Simulation summary

When a missing Sb atom in gallium antimonide (GaSb) (q = -1) is calculated with r2SCAN meta-GGA (remark: such values missed their lab check, which had only other elements; metastable, as the same atoms form a lower defect; one k-point can split like atoms by about 0.3 eV), the mean Sb 3d BE shift vs. defect-free bulk in the initial-state approximation (2 atoms 4.3 Å from the defect centre, higher-valued of 2 groups at this distance) is -0.23 eV and the average change in gallium 2p binding energy from its perfect-crystal value for 4 atoms 5.2 Å from the defect center (initial-state approximation) is -0.32 eV.